First-principles data

formula, symmetry, system, theory, remark, result
GeI3, R-3, -, DFT-LDA, -, calculated energy gap 1.45 eV
CdPb3Se4, I4/mmm, at a pressure of 2 GPa, r2SCAN meta-GGA, -, average volume per atom 27.0 Å³/atom
CBrN, R3m, -, HSE06+D3, -, calculated minimum direct energy gap 6.975 eV; hole effective mass (harmonic mean over directions) 1.832 m_0
RhCu2, Cmcm, -, DFT (PBEsol), -, enthalpy of formation 0.09 eV atom⁻¹
CuRu4V4Zn3, I4mm, -, SevenNet-0 (machine-learned potential), -, average volume per atom 13.2 Å³/atom
Ca2CrO4, I4/mmm, spins ferromagnetic, DFT (PBEsol), -, net magnetic moment μ 0.27 Bohr magnetons per atom
Pt3S5Se5Ti2, P3m1, -, GFN1-xTB (tight binding), doubtful: it relaxed to a cell whose proportions differ from the given one's by over 8%, average volume per atom 17.6 Å³/atom
Ge2Hf3, P4/mbm, biaxially strained by -2.4% in the (001) plane, DFT (PBEsol), -, density of states within about 0.2 eV of the Fermi energy 0.675 states/eV per atom; E_strained − E_unstrained 17.34 meV/atom; ⟨σ_∥⟩ (tension positive) -6.549 GPa
NbPt3, P21/m, at 5 GPa, DFT (PBEsol), -, density of states within about 0.4 eV of the Fermi energy 0.513 states/eV per atom
CGe2Si11, Imm2, fixed Sn2Si11C cell, r2SCAN meta-GGA, doubtful: the gap is so narrow that the bands may be crossed or inverted, calculated minimum direct energy gap 0.048 eV
Si2Ti5Zn, I4/mmm, -, DFT (PBEsol), -, enthalpy of formation -0.38 eV atom⁻¹
Li2MnSe4Si, I-42m, -, HSE06 hybrid DFT, -, calculated energy gap 2.73 eV